| Formula | Symmetry | System | Theory | Remark | Result |
|---|---|---|---|---|---|
| amorphous multicomponent oxide with In, Ga and Zn cations in a mole ratio of 1:2:1 | - | In atom (bonded to 5 O at 2.06 to 2.16 Å), defect-free, quenched sample 2 | LAK on r2SCAN geometries | such values missed their lab check, which had only other elements; a learned potential made the glass | ¹¹⁵In NMR quadrupolar coupling parameter C_Q 149 MHz |
| α-cristobalite SiO2(101) with 4.9 Q³ silanols/nm² | - | O atom (in Cl3GaHHfO2; bonded to H and Ga; accepting an H bond from O) of the adsorbed product of the step Ga-O-H* + HfCl4 → Ga-O-HfCl3* + HCl (earlier: GaMe3 binds at O-H and loses Me as CH4, then H2O replaces the grafted group's Me with OH, releasing CH4 (twice)), coverage 0.61 per nm² | PBEsol ΔSCF on r2SCAN+rVV10 geometries | not checked against measurements; the product may have lower forms | O 1s core-level shift with respect to O bound to 2 H atoms in gaseous H2O -1.98 eV |
| 3R-MoS2 | - | Re atom occupying a Mo lattice site (Re_Mo) | DD-RSH-CAM | - | d_NN(Re–S) at q = 0 2.35 Å; Re dopant offset from the lattice site at q = 0 0.09 Å |
| antipolar orthorhombic (Pbca) HfO2 with Te on 12.5% of the cation sites | - | stress-free, one quasi-random Hf28Te4O64 cell | HSE06 on r2SCAN+rVV10 geometries | not checked against measurements | total energy difference with respect to the polar Pca2_1 polymorph 12.3 meV per formula unit |
| the aqueous cleavage of the Ge-Si bond of Ge(SiH3)(OH)2-SiH3 (a cluster model of SiGe) by F⁻ | - | 3 further explicit waters, etchant at 1 mol/L, associative path | ωB97M-V/SMD//B3LYP-D4 | this method missed its lab check | E_el(reactant complex) − E_el(separated reactants) -49.2 kJ mol⁻¹; ΔE_elec of TS1 (Ge-F formation) vs. separated reactants -28.2 kJ mol⁻¹; electronic energy ΔE of the first intermediate (an adduct) with the separated reactants as zero -38.2 kJ mol⁻¹; relative electronic energy of TS2 (Ge-Si scission, separated reactants as zero) 51.1 kJ mol⁻¹; electronic energy of the post-cleavage intermediate Int2 (new ligand on the central atom) relative to the separated-reactant asymptote 54.7 kJ mol⁻¹; electronic energy of TS3 (H transfer) relative to the separated reactants 70.9 kJ mol⁻¹ |
| TaC | Fm-3m, No. 225 | Co diffusing by the vacancy mechanism, on C's site, paired with a vacancy of C, rich limits set by the pure elements or spontaneous vacancies, ignoring other compounds | DFT (r2SCAN) | this method missed its lab check; diffusion in real samples may be far faster | activation energy of diffusion with equilibrium vacancies, Ta-rich 2.51 eV; activation energy of diffusion with equilibrium vacancies, C-rich 3.14 eV |
| C4H5NO2(aq) ⇌ H⁺(aq) + C4H4NO2⁻(aq) | - | ligand, in any protonation state: succinimidate | DLPNO-CCSD(T)/CBS//B3LYP-D4 plus ωB97M-V/SMD solvation with no outer waters and a literature proton hydration energy | the same calculation in ωB97M-V/SMD missed its lab check; the method's mean absolute error on like measurements is 3.2 log units | acid ionization constant (pK_a) at 25 °C 12.8 |
| Ir | Fm-3m, No. 225 | substitutional Ag on the Ir site at the (111) intrinsic stacking fault | DFT (r2SCAN) | this method missed its lab check | Δγ per 1% of sites (dilute random solution estimate) -13.7 mJ/m² |